Computed values

crystal  symmetry  system  functional  remark  result
alpha-aluminium oxide  R-3c  nearest-neighbor C_{O}–Si_{Al} pair  PBE0  C_O–Si_Al(+5) has rearranged away from the named sites; C_O–Si_Al(+5) may not be converged; the host may rearrange around C_O–Si_Al(+5)  ε(+3/+5) − Ev 1.90 eV
monoclinic hafnium dioxide  -  point defect K_{i}  HSE06  further charges may be stable  ε(0/+1) − Ev 5.18 eV; donor ionization energy (0/+1) 0.54 eV
Ag2GeTe2S  Cmc21  point defect H_{i}  HSE06  -  ε(-1/+1) − Ev 0.29 eV; Ec − ε(-1/+1) 0.39 eV
CaAs2O6  P-31m  point defect Vac_{O}  HSE06  -  ε(0/+2) − Ev 3.09 eV; Ec − ε(0/+2) 2.62 eV; acceptor ionization energy (-1/0) 4.61 eV; Ec − ε(-1/0) 1.10 eV; ε(-2/-1) − Ev 4.95 eV; Ec − ε(-2/-1) 0.76 eV
K2Zr(BO3)2  R-3m  point defect Zr_{i}  r2SCAN with HSE06 band edges  further charges may be stable  ε(+3/+4) − Ev 1.66 eV; Ec − ε(+3/+4) 3.63 eV; ε(+2/+3) − Ev 2.58 eV; Ec − ε(+2/+3) 2.72 eV; ε(+1/+2) − Ev 3.44 eV; Ec − ε(+1/+2) 1.86 eV
KNdS2  R-3m  Co on Nd's site  HSE06  4f levels left out  ε(+3/+4) − Ev 0.38 eV; Ec − ε(+3/+4) 2.75 eV; ε(+2/+3) − Ev 0.69 eV; Ec − ε(+2/+3) 2.44 eV; ε(-1/+2) − Ev 0.75 eV; Ec − ε(-1/+2) 2.38 eV
cubic indium zinc sulfide  -  point defect S_{Zn}  r2SCAN with HSE06 band edges  further charges may be stable  ε(-2/-1) − Ev 1.95 eV; Ec − ε(-2/-1) 0.41 eV
GaAlO3  Pna21  point defect Mg_{Al}, crystallographic site 4a located at 0.19, 0.16, 0.41  r2SCAN with HSE06 band edges  further charges may be stable  acceptor ionization energy (-1/0) 1.86 eV; Ec − ε(-1/0) 3.42 eV
ordered Mg0.75Zn0.25O  Cm  point defect F_{O}, crystallographic site 2a located at 0.3, 0, 0.3  r2SCAN with HSE06 band edges  -  ε(0/+1) − Ev 4.21 eV; donor ionization energy (0/+1) 0.11 eV
Zn5Te4S  Imm2  Zn vacancy, site 2a at 0 0 0  HSE06  further charges may be stable  ε(-2/-1) − Ev 0.55 eV; Ec − ε(-2/-1) 1.42 eV
CdInAsS  R3m  S vacancy  r2SCAN+rVV10 with HSE06 band edges  -  ε(0/+2) − Ev 0.25 eV; Ec − ε(0/+2) 0.66 eV
AuGaS2  Cc  point defect Ga_{S}, crystallographic site 4a located at 0.17, 0.38, 0.18  r2SCAN with HSE06 band edges  further charges may be stable  ε(0/+1) − Ev 0.74 eV; donor ionization energy (0/+1) 1.41 eV; acceptor ionization energy (-1/0) 0.97 eV; Ec − ε(-1/0) 1.18 eV; ε(-2/-1) − Ev 1.93 eV; Ec − ε(-2/-1) 0.22 eV